According to r²SCAN, Ba2Pd4GaSn [No. 164] has a mean Bader basin volume (Ba) of 29.0 Å³, a mean Bader basin volume (Pd) of 23.9 Å³, a mean Bader basin volume (Ga) of 20.8 Å³ and a mean Bader basin volume (Sn) of 25.3 Å³.

At the r2SCAN+rVV10 level, Tl3NbSe2S2 [No. 42] shows a mean Bader basin volume (Tl) of 29.8 Å³, a mean Bader basin volume (Nb) of 14.9 Å³, a mean Bader basin volume (Se) of 33.8 Å³ and a mean Bader basin volume (S) of 30.6 Å³.

At the r²SCAN level, ZrTiRh2Bi2 [No. 6] shows a mean Bader basin volume (Zr) of 15.3 Å³, a mean Bader basin volume (Ti) of 12.0 Å³, a mean Bader basin volume (Rh) of 22.5 Å³ and a mean Bader basin volume (Bi) of 27.0 Å³.

At the r²SCAN level, CeZnSbO [No. 129] shows a mean Bader basin volume (Ce) of 19.9 Å³, a mean Bader basin volume (Zn) of 15.8 Å³, a mean Bader basin volume (Sb) of 34.6 Å³ and a mean Bader basin volume (O) of 13.5 Å³.

According to r2SCAN+rVV10, Bi2GeS4 [Pnma] has a mean Bader basin volume (Bi) of 22.4 Å³, a mean Bader basin volume (Ge) of 19.9 Å³ and a mean Bader basin volume (S) of 26.8 Å³.

According to r²SCAN, Cu4Au3Ga [No. 71] has a mean Bader basin volume (Cu) of 11.4 Å³, a mean Bader basin volume (Au) of 18.7 Å³ and a mean Bader basin volume (Ga) of 12.2 Å³.

At the r²SCAN level, HfNbNiGe2 [C2/m] shows a mean Bader basin volume (Hf) of 13.8 Å³, a mean Bader basin volume (Nb) of 16.1 Å³, a mean Bader basin volume (Ni) of 13.4 Å³ and a mean Bader basin volume (Ge) of 17.6 Å³.

According to r²SCAN, ZrNb2Co [No. 11] has a mean Bader basin volume (Zr) of 15.6 Å³, a mean Bader basin volume (Nb) of 18.7 Å³ and a mean Bader basin volume (Co) of 16.8 Å³.

According to r²SCAN, SrCa2LaIn4 [No. 166] has a mean Bader basin volume (Sr) of 20.9 Å³, a mean Bader basin volume (Ca) of 16.0 Å³, a mean Bader basin volume (La) of 26.6 Å³ and a mean Bader basin volume (In) of 40.7 Å³.

At the r²SCAN level, DyZnAl [No. 194] shows a mean Bader basin volume (Dy) of 18.0 Å³, a mean Bader basin volume (Zn) of 24.3 Å³ and a mean Bader basin volume (Al) of 19.1 Å³.

According to r²SCAN, Ba2IrF8 [No. 12] has a mean Bader basin volume (Ba) of 24.6 Å³, a mean Bader basin volume (Ir) of 12.4 Å³ and a mean Bader basin volume (F) of 16.2 Å³.

At the r²SCAN level, CeAm4N5 [R-3m] shows a mean Bader basin volume (Ce) of 16.9 Å³, a mean Bader basin volume (Am) of 18.4 Å³ and a mean Bader basin volume (N) of 13.6 Å³.

According to r2SCAN+rVV10, LiAu3TiTe4 [No. 215] has a mean Bader basin volume (Li) of 4.2 Å³, a mean Bader basin volume (Au) of 28.0 Å³, a mean Bader basin volume (Ti) of 11.7 Å³ and a mean Bader basin volume (Te) of 37.5 Å³.

According to r2SCAN+rVV10, BaP [No. 189] has a mean Bader basin volume (Ba) of 30.2 Å³ and a mean Bader basin volume (P) of 35.9 Å³.

At the r²SCAN level, CoPt5Bi [No. 123] shows a mean Bader basin volume (Co) of 9.7 Å³, a mean Bader basin volume (Pt) of 18.0 Å³ and a mean Bader basin volume (Bi) of 21.2 Å³.

According to r2SCAN+U+rVV10, KPbFe2Br8 [No. 12] has a mean Bader basin volume (K) of 23.2 Å³, a mean Bader basin volume (Pb) of 25.2 Å³, a mean Bader basin volume (Fe) of 13.5 Å³ and a mean Bader basin volume (Br) of 39.8 Å³.

At the r²SCAN level, TaV3Ru6 [No. 11] shows a mean Bader basin volume (Ta) of 13.5 Å³, a mean Bader basin volume (V) of 8.9 Å³ and a mean Bader basin volume (Ru) of 16.5 Å³.

According to r²SCAN, Ba3TeO6 [No. 225] has a mean Bader basin volume (Ba) of 24.2 Å³, a mean Bader basin volume (Te) of 8.3 Å³ and a mean Bader basin volume (O) of 15.3 Å³.

According to r²SCAN, NiSi [No. 12] has a mean Bader basin volume (Ni) of 12.2 Å³ and a mean Bader basin volume (Si) of 11.8 Å³.

According to r²SCAN, MnAl [No. 129] has a mean Bader basin volume (Mn) of 15.2 Å³ and a mean Bader basin volume (Al) of 13.2 Å³.

At the r2SCAN+rVV10 level, C2H6N2O [P212121] shows a mean Bader basin volume (C) of 7.9 Å³, a mean Bader basin volume (H) of 4.4 Å³, a mean Bader basin volume (O) of 15.8 Å³ and a mean Bader basin volume (N) of 15.1 Å³.

At the r²SCAN level, TiNiRhPt [No. 47] shows a mean Bader basin volume (Ti) of 8.8 Å³, a mean Bader basin volume (Ni) of 11.3 Å³, a mean Bader basin volume (Rh) of 15.8 Å³ and a mean Bader basin volume (Pt) of 18.2 Å³.

According to r2SCAN+rVV10, Rb2InHCl6 [No. 8] has a mean Bader basin volume (Rb) of 28.6 Å³, a mean Bader basin volume (In) of 14.3 Å³, a mean Bader basin volume (H) of 3.9 Å³ and a mean Bader basin volume (Cl) of 31.9 Å³.

According to r2SCAN+U, CePuO5 [No. 15] has a mean Bader basin volume (Ce) of 16.4 Å³, a mean Bader basin volume (Pu) of 14.3 Å³ and a mean Bader basin volume (O) of 16.3 Å³.

At the r2SCAN+rVV10 level, Si2C2H3Cl5 [No. 2] shows a mean Bader basin volume (Si) of 4.5 Å³, a mean Bader basin volume (C) of 12.5 Å³, a mean Bader basin volume (H) of 6.5 Å³ and a mean Bader basin volume (Cl) of 33.0 Å³.

According to r2SCAN+rVV10, C12H10N4O6 [No. 15] has a mean Bader basin volume (C) of 9.3 Å³, a mean Bader basin volume (H) of 5.8 Å³, a mean Bader basin volume (O) of 16.0 Å³ and a mean Bader basin volume (N) of 7.9 Å³.

According to r²SCAN, Pd6PtCu5 [No. 10] has a mean Bader basin volume (Pd) of 15.2 Å³, a mean Bader basin volume (Pt) of 16.8 Å³ and a mean Bader basin volume (Cu) of 11.1 Å³.

According to r²SCAN, Ta2V3W6 [C2/m] has a mean Bader basin volume (Ta) of 16.2 Å³, a mean Bader basin volume (V) of 11.0 Å³ and a mean Bader basin volume (W) of 17.6 Å³.

At the r²SCAN level, V6CoAl [No. 200] shows a mean Bader basin volume (V) of 12.2 Å³, a mean Bader basin volume (Co) of 16.5 Å³ and a mean Bader basin volume (Al) of 13.8 Å³.

At the r²SCAN level, Y2Fe3Ir2B4 [No. 69] shows a mean Bader basin volume (Y) of 13.7 Å³, a mean Bader basin volume (Fe) of 11.5 Å³, a mean Bader basin volume (Ir) of 17.9 Å³ and a mean Bader basin volume (B) of 9.5 Å³.

According to r²SCAN, V3Ru4Ga [No. 47] has a mean Bader basin volume (V) of 9.2 Å³, a mean Bader basin volume (Ru) of 17.1 Å³ and a mean Bader basin volume (Ga) of 11.2 Å³.

According to r²SCAN, La4GaSiN [Cmcm] has a mean Bader basin volume (La) of 25.2 Å³, a mean Bader basin volume (Ga) of 39.8 Å³, a mean Bader basin volume (Si) of 40.1 Å³ and a mean Bader basin volume (N) of 15.0 Å³.